DFT results

| formula | space group | functional | remark | mixing enthalpy with respect to I-4 SnPb5Si2 and I-4 SnPb5C2 [meV/atom] |
|---|---|---|---|---|
| SnPb5SiC | I-4 | AM05 | doubtful: it includes the strain energy of another functional's geometry | 9.117 |